{"formula": "OH⁻-induced splitting of InF₂(H₂O)-OIn(OH)₂(H₂O) (In₂O₃ model cluster) at its In–O bond under aqueous conditions", "case": "extra explicit H2O: 3, etchant: 1 mol/L, reaction type: hydrolysis", "xc": "ωB97M-V/SMD//B3LYP-D4", "remark": "this method missed its lab check; the metal has fewer neighbors than in many solids, so may react far more easily than its film; the metal may hold too few waters; ωB97M-V's barriers on metals are below measured ones; forms with a further bridge, which can be much lower, were left out", "effective activation Gibbs energy at 25 °C (maximum rise above the lowest preceding minimum, reactants included) [kJ/mol]": 44.2, "log10 of the Eyring rate constant per bond (s⁻¹) at 25 °C and 1 M etchant": 5.1}
{"formula": "symmetric Σ13(431) grain boundary in FCC Au with tilt axis [1̄11]", "xc": "r2SCAN + Landauer transport", "remark": "this method missed its lab check", "resistance-area product [fΩ m²]": 0.163, "mean electron reflection probability [%]": 12.6, "conductance per area from the Landauer formula [×10¹⁵ S/m²]": 0.7771}
{"formula": "amorphous TiO2", "case": "reaction Ti-O + H2 → Ti-H + H-O of one molecule with one Ti-O bond, at one 1.87 Å bond picked for a low transition state, with the attacked Ti bonded to 5 O, and the leaving O to 3 Ti at angles of 101° and 124° to the bond", "xc": "r2SCAN+rVV10", "remark": "barely checked against measurements; a learned potential made the glass; other bonds change too; probably about 0.2 eV too low, to judge by coupled cluster on molecules; the search is unsure in glasses with a metal; reducing the cations instead may be far more favourable; the attacked bond doesn't fully break", "transition-state energy relative to the gas-phase molecule and pristine glass [eV]": 1.13}
{"formula": "gaseous ZrCp(NH2)3", "case": "name: triamido(cyclopentadienyl)zirconium", "xc": "binary-encounter-Bethe (BEB) theory on Hartree-Fock orbitals with an ωB97M-V threshold", "remark": "not checked against measurements; Hartree-Fock's electronic state may differ from DFT's", "total electron impact ionisation cross-section at 10 eV [Å²]": 0.419, "total electron impact ionisation cross-section at 12 eV [Å²]": 1.78, "total electron impact ionisation cross-section at 15 eV [Å²]": 4.01, "total electron impact ionisation cross-section at 20 eV [Å²]": 8.72, "total electron impact ionisation cross-section at 30 eV [Å²]": 15.6, "total electron impact ionisation cross-section at 50 eV [Å²]": 21.3}
{"formula": "octafluorocyclobutane adsorbed on Ru(0001), with a quarter layer of O in hcp hollows (2×2)", "case": "0.99 intact molecules per nm²", "xc": "r2SCAN+rVV10", "shortest F_ads–Ru_surf bond distance [Å]": 2.63, "largest C-F bond length change upon adsorption [Å]": 0.029}
{"formula": "AlH₂* + NiCl₂* -> AlH₂Cl* + NiCl* on Al/Ni-terminated NiAl (110)", "xc": "rev-vdW-DF2", "remark": "this method puts whole depositions too far uphill", "reaction energy relative to isolated adsorbed species, without coadsorbate interactions [eV]": -0.34}
{"formula": "adsorbed SiI on the Mo–Si-terminated t-MoSi₂(110) surface (t = tetragonal)", "xc": "rev-vdW-DF2", "sum of net atomic Bader charges over the adsorbate [e]": -0.21, "adsorbate-induced work function change, one adsorbate per 1.25 nm² [eV]": 0.20, "largest harmonic frequency of the adsorbed species [1/cm]": 312}
{"formula": "gas-phase reaction LaCl3 → LaCl2 + Cl", "xc": "PBE0-D3(BJ)", "remark": "not checked against measurements", "enthalpy of bond dissociation at 298 K [kJ/mol]": 512.7, "entropy change of the reaction at 298 K and 1 bar [J/(mol K)]": 125}
{"formula": "N–Cl pair (neutral atoms, isolated)", "case": "lowest state found, head-on (180° c.m. scattering), c.m. energies", "xc": "scalar-relativistic ωB97M-V", "remark": "not checked against measurements", "closest-approach distance at 1000 eV [Å]": 0.3229, "closest-approach distance at 3000 eV [Å]": 0.1929}
{"formula": "polar orthorhombic HfO₂ (space group 29) with cation-site Gd at 6.25% and compensating O vacancies on 1.56% of the O sublattice", "case": "(001) film, biaxial strain ε = -1%, one quasi-random cation arrangement in a Hf₃₀Gd₂O₆₃ cell", "xc": "r2SCAN+rVV10", "remark": "not checked against measurements", "average clamped static dielectric constant": 20.5, "out-of-plane static relative permittivity of the film, strain-clamped": 21.9, "average high-frequency dielectric constant ε∞": 4.69, "static dielectric constant along the long a axis at fixed strain": 18.2, "εb at fixed strain (static)": 21.4, "static dielectric tensor component ε33 at fixed strain, with 3 along the polar axis c": 21.9}
{"formula": "reaction AgCl(PH₃)(g) + e⁻ → AgCl⁻(g) + PH₃(g)", "xc": "r2SCAN-D4//ωB97X-D3(BJ)", "remark": "not checked against measurements", "thermodynamic threshold energy at 0 K [eV]": -0.16}
{"formula": "zinc-blende InAs", "sg": "F-43m", "case": "Zn on In's site, with the pure elements as reservoirs", "xc": "rev-vdW-DF2 with HSE06 band edges", "remark": "not checked against measurements", "defect formation enthalpy with the Fermi energy at midgap [eV]": 0.39, "energetically most favorable charge state, Fermi level halfway between VBM and CBM [e]": -1}